Relaxed structures from a DFT study of Al on B's site next to C on B's site in BN (P63/mmc); at the measured lattice

They can include metastable forms, forms that only their symmetry keeps from distorting, and reference structures, such as a clean host or a free molecule. Many lattices were held, and may come from another functional. Learned potentials proposed many of the starting structures, and made any amorphous part.

A supercell with the defect (1 Al, 46 B, 1 C and 48 N atoms, charge +1), relaxed in r2SCAN:
96
Lattice="7.512 0 6.661 -7.512 0 6.661 0 -8.6741 -6.661" pbc="T T T"
B 0.006 -7.227 -4.987
N 1.25 -7.944 -4.891
B 3.757 -7.91 -1.704
B -3.756 -7.948 -1.631
B -1.253 -7.947 -1.634
B 1.248 -7.944 -1.64
N -2.502 -7.224 -1.634
N 0.003 -7.225 -1.632
N 2.506 -7.225 -1.636
B -2.502 -5.78 -1.642
B 0.003 -5.778 -1.64
B 2.505 -5.77 -1.63
N -1.248 -5.056 -1.645
N 1.255 -5.055 -1.639
B -1.242 -3.616 -1.643
B 1.258 -3.61 -1.64
N 0.003 -2.887 -1.649
N 3.759 -7.938 1.636
N 6.257 -7.94 1.64
B 5.014 -7.215 1.645
N -2.487 -5.764 1.598
N -0.011 -5.807 1.631
N -5.025 -5.734 1.61
B 1.242 -5.076 1.628
B -3.756 -5.043 1.6
B -1.248 -5.049 1.594
N -3.76 -3.598 1.59
N -1.262 -3.61 1.581
N 1.225 -3.646 1.614
B -2.509 -2.881 1.588
B -0.014 -2.891 1.603
N -2.521 -1.435 1.591
N -0.041 -1.444 1.61
B -1.272 -0.712 1.609
N 1.266 -7.936 1.651
B 0.015 -7.241 1.676
B 2.523 -7.204 1.651
N 2.513 -5.767 1.663
N 5.011 -5.769 1.657
B 3.768 -5.033 1.691
N -1.237 -8.02 1.763
B -5.023 -7.164 1.78
B -2.52 -7.19 1.773
N 3.774 -3.579 1.769
B 2.456 -2.913 1.778
B 1.203 -0.738 1.781
N -3.762 -7.775 1.998
N 2.356 -1.529 1.994
N 3.759 -0.72 4.705
B -1.246 -7.943 5.032
B 1.255 -7.947 5.035
N -2.503 -7.224 5.029
N 0 -7.225 5.029
N 2.505 -7.224 5.028
B -2.504 -5.769 5.032
B -0.001 -5.778 5.024
B 2.503 -5.781 5.022
N -3.755 -5.054 5.026
N -1.252 -5.055 5.022
N 1.252 -5.056 5.019
N 3.758 -5.055 5.015
B -3.756 -3.606 5.023
B -1.255 -3.609 5.019
B 1.245 -3.616 5.023
B 3.756 -3.618 5.008
N -5.006 -2.886 5.022
N -2.503 -2.886 5.024
N 0 -2.887 5.022
N 2.505 -2.888 5.019
N 5.011 -2.888 5
B 2.472 -1.462 4.951
B 5.041 -1.46 4.957
B -5.004 -1.441 5.031
B -2.507 -1.44 5.027
B -0.008 -1.445 5.028
N -6.258 -0.718 5.033
N -3.754 -0.718 5.026
N -1.251 -0.718 5.038
N 1.253 -0.719 5.028
N 6.262 -0.719 5.02
N 0.005 -5.777 8.291
B -1.24 -5.072 8.291
B 1.242 -5.031 8.266
N -1.226 -3.625 8.289
N 1.246 -3.579 8.26
B 0.001 -2.886 8.285
B 2.507 -2.875 8.26
N -0.006 -1.401 8.299
N 2.498 -1.428 8.267
B 1.277 -0.687 8.286
B 3.754 -0.706 8.283
B -2.444 -2.903 8.423
C -1.193 -0.736 8.439
N -2.299 -1.459 8.611
Al -3.769 -0.712 9.332
B 0.011 -1.445 11.698

A supercell with the defect (1 Al, 46 B, 1 C and 48 N atoms, charge +1), relaxed in HSE06:
96
Lattice="7.512 0 6.661 -7.512 0 6.661 0 -8.6741 -6.661" pbc="T T T"
B 0.005 -7.227 -4.984
N 1.249 -7.944 -4.892
B 1.248 -7.944 -1.65
B 3.758 -7.911 -1.72
B -3.755 -7.948 -1.628
B -1.253 -7.947 -1.635
N -2.501 -7.224 -1.631
N 0.004 -7.225 -1.634
N 2.507 -7.224 -1.649
B -2.501 -5.78 -1.639
B 0.004 -5.778 -1.639
B 2.506 -5.77 -1.635
N -1.248 -5.056 -1.642
N 1.256 -5.055 -1.637
B -1.241 -3.616 -1.644
B 1.258 -3.61 -1.637
N 0.004 -2.887 -1.647
N 3.759 -7.938 1.637
N 6.256 -7.94 1.643
B 5.013 -7.215 1.646
N -2.487 -5.763 1.609
N -0.012 -5.808 1.637
N -5.026 -5.732 1.62
B 1.242 -5.078 1.634
B -3.756 -5.042 1.61
B -1.248 -5.049 1.604
N -3.761 -3.597 1.598
N -1.262 -3.61 1.591
N 1.223 -3.647 1.622
B -2.509 -2.881 1.596
B -0.015 -2.891 1.611
N -2.522 -1.435 1.598
N -0.044 -1.444 1.618
B -1.274 -0.713 1.615
N 1.266 -7.936 1.653
B 0.014 -7.242 1.678
B 2.523 -7.204 1.652
N 2.513 -5.767 1.664
N 5.011 -5.769 1.659
B 3.768 -5.033 1.693
N -1.237 -8.023 1.762
B -5.025 -7.162 1.78
B -2.517 -7.19 1.773
N 3.774 -3.579 1.768
B 2.455 -2.916 1.777
B 1.2 -0.737 1.779
N -3.762 -7.773 1.987
N 2.353 -1.531 1.983
N 3.76 -0.72 4.695
B 2.473 -1.462 4.936
B 5.041 -1.46 4.944
B -1.245 -7.943 5.023
B 1.256 -7.947 5.036
N -2.502 -7.224 5.015
N 0 -7.225 5.027
N 2.506 -7.224 5.03
B -2.503 -5.769 5.027
B -0.001 -5.777 5.024
B 2.504 -5.78 5.024
N -3.754 -5.054 5.024
N -1.251 -5.055 5.023
N 1.252 -5.056 5.021
N 3.758 -5.055 5.015
B -3.755 -3.606 5.025
B -1.255 -3.609 5.02
B 1.245 -3.616 5.019
B 3.756 -3.618 5.002
N -5.005 -2.886 5.025
N -2.503 -2.885 5.027
N 0 -2.887 5.021
N 2.505 -2.888 5.007
N 5.012 -2.888 4.991
B -5.004 -1.441 5.034
B -2.506 -1.44 5.029
B -0.008 -1.445 5.021
N -6.257 -0.718 5.034
N -3.754 -0.717 5.029
N -1.251 -0.718 5.036
N 1.254 -0.72 5.014
N 6.263 -0.72 5.01
N 0.005 -5.778 8.296
B -1.24 -5.073 8.296
B 1.241 -5.03 8.274
N -1.225 -3.626 8.296
N 1.245 -3.579 8.267
B 0 -2.885 8.291
B 2.506 -2.875 8.267
N -0.007 -1.399 8.303
N 2.497 -1.428 8.272
B 1.276 -0.687 8.289
B 3.753 -0.706 8.287
B -2.442 -2.904 8.423
C -1.19 -0.736 8.437
N -2.293 -1.46 8.602
Al -3.77 -0.713 9.311
B 0.012 -1.445 11.695

A supercell with the defect (1 Al, 46 B, 1 C and 48 N atoms, charge +1), relaxed in PBEsol:
96
Lattice="7.512 0 6.661 -7.512 0 6.661 0 -8.6741 -6.661" pbc="T T T"
B 0.008 -7.226 -4.989
N 1.252 -7.943 -4.872
B 3.756 -7.912 -1.684
B -3.757 -7.948 -1.639
B -1.255 -7.947 -1.637
B 1.246 -7.945 -1.633
N -2.504 -7.225 -1.64
N 0.001 -7.226 -1.631
N 2.504 -7.224 -1.625
B -2.504 -5.781 -1.642
B 0.001 -5.779 -1.637
B 2.503 -5.771 -1.623
N -1.25 -5.057 -1.643
N 1.253 -5.056 -1.634
B -1.244 -3.617 -1.637
B 1.256 -3.61 -1.637
N 0.002 -2.888 -1.643
N 1.267 -7.935 1.64
N 3.761 -7.937 1.622
N 6.259 -7.939 1.629
B 2.524 -7.204 1.64
B 5.015 -7.214 1.634
N -2.486 -5.767 1.583
N -0.009 -5.806 1.616
N -5.022 -5.736 1.6
B 1.244 -5.076 1.616
B -3.753 -5.045 1.58
B -1.246 -5.049 1.571
N -3.758 -3.599 1.561
N -1.259 -3.61 1.551
N 1.228 -3.644 1.603
B -2.506 -2.881 1.556
B -0.01 -2.889 1.583
N -2.518 -1.435 1.563
N -0.037 -1.443 1.598
B -1.269 -0.712 1.59
B 0.014 -7.241 1.669
N 2.515 -5.766 1.658
N 5.012 -5.767 1.653
B 3.769 -5.032 1.695
N -1.236 -8.019 1.772
B -5.021 -7.164 1.8
B -2.513 -7.192 1.787
N 3.775 -3.578 1.789
B 2.458 -2.915 1.797
B 1.205 -0.735 1.799
N -3.758 -7.77 2.036
N 2.353 -1.531 2.032
N 3.758 -0.72 4.748
B -1.247 -7.943 5.043
B 1.254 -7.948 5.035
N -2.504 -7.224 5.043
N -0.001 -7.225 5.033
N 2.504 -7.225 5.024
B -2.505 -5.77 5.04
B -0.003 -5.778 5.028
B 2.501 -5.781 5.022
N -3.756 -5.055 5.03
N -1.253 -5.055 5.027
N 1.25 -5.057 5.023
N 3.756 -5.056 5.015
B -3.757 -3.607 5.022
B -1.257 -3.609 5.02
B 1.243 -3.616 5.029
B 3.754 -3.619 5.016
N -5.007 -2.886 5.02
N -2.505 -2.886 5.021
N -0.002 -2.887 5.025
N 2.503 -2.89 5.03
N 5.01 -2.889 5.01
B 2.471 -1.462 4.969
B 5.038 -1.46 4.978
B -5.006 -1.442 5.027
B -2.508 -1.441 5.02
B -0.01 -1.445 5.03
N -6.259 -0.719 5.034
N -3.756 -0.718 5.018
N -1.253 -0.719 5.034
N 1.251 -0.72 5.038
N 6.261 -0.72 5.032
B 1.244 -5.03 8.249
N 1.247 -3.579 8.237
B 2.509 -2.876 8.234
N 2.499 -1.429 8.244
N 0.007 -5.777 8.279
B -1.239 -5.07 8.282
N -1.226 -3.622 8.285
B 0.001 -2.882 8.272
N -0.006 -1.399 8.291
B 1.276 -0.688 8.269
B 3.756 -0.707 8.26
B -2.444 -2.9 8.441
C -1.191 -0.733 8.45
N -2.296 -1.459 8.638
Al -3.766 -0.713 9.376
B 0.01 -1.445 11.704

A supercell with the defect (1 Al, 46 B, 1 C and 48 N atoms, charge +1), relaxed in RPBE:
96
Lattice="7.512 0 6.661 -7.512 0 6.661 0 -8.6741 -6.661" pbc="T T T"
B 0.007 -7.225 -4.987
N 1.251 -7.943 -4.883
B 3.757 -7.912 -1.682
N -1.249 -5.058 -1.655
N 0.003 -2.888 -1.655
B -3.756 -7.949 -1.625
B -1.254 -7.948 -1.633
B 1.247 -7.945 -1.629
N -2.502 -7.226 -1.633
N 0.002 -7.226 -1.632
N 2.505 -7.225 -1.62
B -2.502 -5.782 -1.646
B 0.003 -5.78 -1.648
B 2.505 -5.771 -1.629
N 1.255 -5.057 -1.649
B -1.242 -3.618 -1.647
B 1.258 -3.611 -1.649
N 3.759 -7.937 1.647
N 6.258 -7.938 1.644
N -2.487 -5.765 1.579
N -0.011 -5.804 1.623
N -5.024 -5.736 1.594
B 1.243 -5.074 1.618
B -3.755 -5.044 1.585
B -1.248 -5.048 1.58
N -3.76 -3.598 1.584
N -1.26 -3.608 1.569
N 1.227 -3.642 1.593
B -2.508 -2.88 1.583
B -0.012 -2.888 1.587
N -2.52 -1.434 1.594
N -0.038 -1.442 1.597
B -1.27 -0.711 1.607
N 1.265 -7.934 1.655
B 0.013 -7.239 1.673
B 2.523 -7.202 1.657
B 5.014 -7.213 1.651
N 2.513 -5.764 1.664
N 5.011 -5.767 1.658
B 3.768 -5.031 1.691
N -1.239 -8.016 1.762
B -5.022 -7.165 1.785
B -2.517 -7.192 1.773
N 3.774 -3.577 1.767
B 2.458 -2.911 1.776
B 1.205 -0.735 1.786
N -3.76 -7.775 2.018
N 2.358 -1.527 2.009
N 3.759 -0.721 4.742
B -1.246 -7.944 5.044
B 1.255 -7.949 5.04
N -2.502 -7.225 5.046
N 0 -7.226 5.03
N 2.505 -7.226 5.03
B -2.504 -5.771 5.033
B -0.001 -5.779 5.016
B 2.503 -5.782 5.018
N -3.755 -5.055 5.022
N -1.252 -5.056 5.011
N 1.251 -5.058 5.009
N 3.757 -5.057 5.009
B -3.756 -3.608 5.016
B -1.256 -3.61 5.008
B 1.244 -3.618 5.019
B 3.756 -3.62 5.012
N -5.006 -2.887 5.016
N -2.503 -2.887 5.016
N 0 -2.888 5.013
N 2.504 -2.891 5.029
N 5.011 -2.89 5.008
B 2.472 -1.463 4.97
B 5.04 -1.461 4.977
B -5.004 -1.442 5.036
B -2.507 -1.442 5.029
B -0.009 -1.446 5.03
N -6.257 -0.72 5.041
N -3.754 -0.719 5.038
N -1.252 -0.72 5.039
N 1.252 -0.721 5.043
N 6.263 -0.721 5.037
N 1.246 -3.579 8.249
N 0.006 -5.776 8.283
B -1.24 -5.07 8.282
B 1.243 -5.03 8.253
N -1.228 -3.622 8.272
B 0 -2.883 8.271
B 2.507 -2.875 8.257
N -0.006 -1.4 8.289
N 2.498 -1.428 8.271
B 1.275 -0.687 8.285
B 3.754 -0.706 8.29
B -2.447 -2.899 8.418
C -1.195 -0.733 8.437
N -2.305 -1.457 8.614
Al -3.768 -0.713 9.367
B 0.011 -1.446 11.704
